First-principles data

- Lu4CS3 [I4/mmm]: WC density of states within about 0.2 eV of the Fermi level 0.281 states/eV per atom
- HfTiZn4Al2 intermetallic [P-6m2]: BLYP density of states within about 0.2 eV of the Fermi level 0.716 states/eV per atom
- TaNb2MoP4 [P3m1], on the lattice of TaW2MoP4: LDA (VWN) density of states within about 0.2 eV of the Fermi level 0.313 states/eV per atom
- LaAu [Cmcm]: vdW-DF-cx density of states within about 0.2 eV of the Fermi level 0.737 states/eV per atom, mean Fermi velocity 4.376 10⁵ m/s
- scandium palladium gallium germanide (Sc3PdGa3Ge2) [P-62m]: HSE06 hybrid DFT density of states within about 0.2 eV of the Fermi level 0.342 states/eV per atom
- Ni2Au [Fd-3m]: DFT (PBEsol) density of states within about 0.2 eV of the Fermi level 0.984 states/eV per atom, Drude plasma energy (mean over directions) 4.963 eV, resistivity times mean free path, ρλ (mean over directions) 7.556 10⁻¹⁶ Ω m²
- L12 Ni3Ge, (111) biaxial strain, ε = -4.5%: DFT (PBEsol) (remark: doubtful: the average over energy may be far from the value at the Fermi level itself, and can even change the other way) density of states within about 0.2 eV of the Fermi level 0.524 states/eV per atom
- Ta2WRu [F-43m]: HSEsol density of states within about 0.2 eV of the Fermi level 0.368 states/eV per atom, mean Fermi velocity 3.290 10⁵ m/s
- ZrAuCu4 [F-43m]: DFT-LDA density of states within about 0.2 eV of the Fermi level 0.556 states/eV per atom
- LaCu4Zn2 intermetallic [I4/mmm]: r2SCAN meta-GGA density of states within about 0.2 eV of the Fermi level 0.407 states/eV per atom
- MoPd4 intermetallic [I4/m], (001) biaxial strain, ε = +2%: HSE06 hybrid DFT density of states within about 0.2 eV of the Fermi level 0.600 states/eV per atom, energy relative to the unstrained cell 6.364 meV/atom, mean in-plane stress, positive in tension 3.421 GPa
- ZrTiSb2O [C2/m]: MVS density of states within about 0.2 eV of the Fermi level 0.369 states/eV per atom